{"formula": "perovskite CaTiO3 with 1 Y for Ca and 1 Al for Ti in 8 formula units", "case": "one quasi-random cell, stress-free, space group P1, pseudocubic axes a ≤ b ≤ c", "xc": "LDA", "remark": "the same calculation in PBEsol on the r2SCAN+rVV10 structure missed its lab check", "ε∞,aa": 5.91, "ion-clamped dielectric constant along b": 5.98, "high-frequency dielectric constant along c": 5.87}
{"formula": "TiO2 anatase", "case": "(100) film at -3% biaxial strain, space group Imma, the ideal anatase cell's axes", "xc": "PBEsol on r2SCAN+rVV10 geometries", "remark": "this method missed its lab check; its symmetry isn't settled", "ε∞,aa": 6.56, "ion-clamped dielectric constant along b": 7.12, "high-frequency dielectric constant along c": 6.14}
{"formula": "rutile TiO2 with 2 Ga for Ti and 1 O vacancy in 8 formula units", "case": "lowest arrangement found, (001) film at +2% biaxial strain, space group P1, the ideal rutile cell's axes a ≤ b", "xc": "LDA", "remark": "the same calculation in PBEsol on the r2SCAN+rVV10 structure missed its lab check", "ε∞,aa": 5.94, "ion-clamped dielectric constant along b": 5.98, "high-frequency dielectric constant along c": 6.96}
{"formula": "rutile TiO2 with 1 Be substituting for Ti and 1 Be interstitial per 16 formula units", "case": "lowest arrangement found, stress-free, space group C2/m, the ideal rutile cell's axes a ≤ b", "xc": "PBEsol on r2SCAN+rVV10 geometries", "remark": "this method missed its lab check; the rutile cell is partly reconstructed; the rutile cell can't hold a distortion that may lower it", "ε∞,aa": 6.68, "ion-clamped dielectric constant along b": 6.95, "high-frequency dielectric constant along c": 7.87}